Calculations on Ba3(BO3)As (P63/mmc) with r²SCAN yield a density of 4.91 g/cm³, an energy above competing phases of -42 meV/atom and a cohesive energy of 5.50 eV/atom.